When the reaction Pt(CH3)3(Cp)* → Pt(CH3)2(Cp)* + CH3* on Pt(111) is calculated with rev-vdW-DF2, the platinum-carbon distance in the activated complex (bond being broken) is 3.42 angstrom, the magnitude of the imaginary frequency at the transition state in the rigid-slab approximation is 45 cm^-1, the net Bader charge of the adsorbate at the transition state is 0.27 e and the ZPE difference between transition state and initial state is -0.15 eV. When the reaction Pt(CH3)3(Cp)* → Pt(CH3)2(Cp)* + CH3* on Si-terminated PtSi(011) (axes b < a < c) precovered with 15.8 Si per nm² (A = 1.58 nm²) is calculated with rev-vdW-DF2 (remark: the surface itself rearranges; the search may have missed a lower arrangement of the layer), the platinum-carbon distance in the activated complex (bond being broken) is 2.35 angstrom, the magnitude of the imaginary frequency at the transition state in the rigid-slab approximation is 340 cm^-1, the net Bader charge of the adsorbate at the transition state is -0.09 e and the ZPE difference between transition state and initial state is -0.06 eV.